Simulation summary

GGA-PBEsol predicts that MnFe3 (space group #166) has a net magnetic moment μ of 1.77 Bohr magnetons per atom.
GGA-PBEsol predicts that the (11-20) face of ordered Sc0.5Al0.5N (space group #166) (6.1 Å thick) has a calculated minimum direct energy gap of 1.603 eV.
GGA-PBE gives Ru3Ti2Al (space group #164) (remark: doubtful: it includes the strain energy of another functional's geometry) a formation energy of -0.74 eV per atom.
PET-OMAD-S (machine-learned potential) predicts that In5GaP3As3 (space group #8) has a VRH shear modulus G of 28.47 GPa, a Young's modulus (Voigt–Reuss–Hill average) of 73.74 GPa, a max. Γ phonon freq. (computed cell) of 328.1 cm-1, a ΔE_mix vs. Cm In2PAs and Cm Ga2PAs of 9.501 meV per atom, a ν_VRH of 0.295 and a Vickers hardness (empirical model) of 4.299 GPa.
GGA-PBE gives PbCdTe2 (space group #166) an electronic density of states near the Fermi level (within about 0.4 eV) of 0.151 states/eV per atom, a VRH shear modulus G of 18.42 GPa, a Young's modulus (Voigt–Reuss–Hill average) of 48.31 GPa, an elastic stiffness constant C11 of 65.87 GPa, an elastic stiffness constant C12 of 30.44 GPa and an elastic stiffness constant C13 of 32.12 GPa.
GGA-PBEsol gives the (100) face of TiMo (space group #65) (9.4 Å thick) an electronic density of states near the Fermi level (within about 0.2 eV) of 1.271 states/eV per atom.
PW91 predicts that the (100) face of ordered AlP0.4As0.6 (space group #44) (7.9 Å thick) has an E_vac − E_VBM of 5.56 eV.
GGA-PBEsol predicts that a neutral vacant silicon site (VSi) in ordered TiSi0.5Ge0.5 (space group #187) (36-atom host supercell) has an electronic density of states near the Fermi level (within about 0.4 eV) of 0.683 states/eV per atom.
RPBE gives the (11-20) surface of In2NSb (space group R3m) (3.9 Å film) an electron affinity χ of 3.51 eV.
PBE0@PBE predicts that a sheet of beta-MgCl2 (space group P-3m1) (1 layer) has an electron affinity χ of 1.41 eV.
GGA-PBE gives PdNi (space group #166) an electronic density of states near the Fermi level (within about 0.4 eV) of 1.397 states/eV per atom, a spin polarisation near the Fermi level of -60.68 % and a largest on-site spin moment of 0.825 Bohr magnetons.
r2SCAN meta-GGA gives ZrTaMoWSi8 (space group #3) an electronic density of states near the Fermi level (within about 0.4 eV) of 0.300 states/eV per atom and a ΔE_mix vs. C222 ZrTaW2Si8 and C222 ZrTaMo2Si8 of -0.362 meV per atom.
GGA-PBEsol predicts that MnCoGe2 (space group #12) has a minimum distance between any two atoms of 2.328 angstrom.
GGA-PBE predicts that Sn substituting for In (site 3 of 3) in In3GaO6 (space group R3) (1 in 12) has a substitution energy of 0.38 eV.
GGA-PBEsol predicts that Mn2Au5 (space group #12) has a minimum distance between any two atoms of 2.761 angstrom.
HSE06@PBE gives the (010) surface of Ga4PAsSb2 (space group Cm) (4.1 Å film) a calculated minimum direct energy gap of 2.121 eV.
GGA-PBEsol predicts that a neutral interstitial lithium atom (Li_{i}) in ordered Cd0.5Zn0.5In2O4 (space group #216) (28-atom host supercell) has a calculated largest E_g near the Fermi energy of 0.984 eV and a calculated electronic gap between occupied and empty levels of 0.000 eV.
r2SCAN+D3(BJ) gives Sc substituting for Ti in HfTiS4 (space group P-3m1) (1 in 4) a lattice constant a of 3.557 angstrom, a cell length c of 11.38 angstrom, an average nearest-neighbor distance at the 6-coordinate dopant site of 2.543 angstrom and a lattice volume change on a per-atom basis of 0.565 %.
DFT-LDA predicts that the (11-20) surface of GaAlN2 (space group P3m1) (7.9 Å film) (remark: doubtful: it includes the strain energy of another functional's geometry) has a specific surface energy of 2.30 J m-2.
HSE06 hybrid DFT gives the (010) face of TaVO5 (space group #11) (5.6 Å thick) an electron affinity χ of 4.47 eV.
PW91 gives TaAs2 (space group #12) (remark: doubtful: it includes the strain energy of another functional's geometry) a formation energy of -0.42 eV per atom.
r2SCAN meta-GGA predicts that HgMg3Zn2S4Se2 (space group #8) has an average distance d_avg from Zn to the 4 nearest atoms of 2.396 angstrom and an average distance d_avg from Mg to the 4 nearest atoms of 2.487 angstrom.
DFT-LDA gives Ga4AlAs5 (space group Cm) a lattice constant a of 13.21 angstrom, a lattice parameter b of 3.986 angstrom and a cell length c of 9.755 angstrom.
GGA-PBEsol predicts that a neutral Fe vacancy in Fe2CoNi (space group P4/mmm) (32-atom cell) has an average outward relaxation of the first-neighbor shell around the defect of -0.064 angstrom and a max. displacement of host atoms of 0.204 angstrom.
RPBE gives a neutral vacant tellurium site (VTe) (site 2 of 3) in Mg7SeTe6 (space group #166) (42-atom supercell, referenced to the pure elements) (remark: doubtful: it includes the strain energy of another functional's geometry) an E_f of 3.13 eV.
r2SCAN meta-GGA gives BaCaTiRuO6 (space group #47) an electronic density of states near the Fermi level (within about 0.4 eV) of 0.349 states/eV per atom, a VRH shear modulus G of 87.81 GPa and a Young's modulus (Voigt–Reuss–Hill average) of 228.4 GPa.
PBE+D3(BJ) gives a neutral interstitial oxygen atom (O_{i}) in ordered W0.75Mo0.25Se2 (space group #25) (24-atom host supercell) a max. displacement of host atoms of 0.604 angstrom.
GGA-PBEsol gives the (11-20) surface of CaHfO2F2 (space group R3m) (5.5 Å film) a calculated energy band gap of 4.59 eV.
GGA-PBEsol predicts that defect chalcopyrite CdGa2S4 (space group I-4) has a calculated energy band gap of 2.18 eV. In the lab, CdGa2S4 (I-4) shows a band gap of 3.44 eV (single crystal, photoelectric measurements).
PW91 gives selenium incorporated on the chlorine sublattice (SeCl) (site 2 of 4) in BaMgF2Cl2 (space group #8) (1 of 8 replaced) a substitution energy of 3.28 eV.
SevenNet-l3i5+D3(BJ) (machine-learned potential) predicts that titanium incorporated on the gallium sublattice (TiGa) in CuAu-I ordered In0.5Ga0.5As (1 of 8 replaced) has a substitution energy of -0.04 eV.
GGA-PBEsol gives the (110) face of Mn (space group #225) (13.5 Å thick) (remark: doubtful) a work function of 4.45 eV. As measured, Mn (I-43m) has a work function of 4 eV.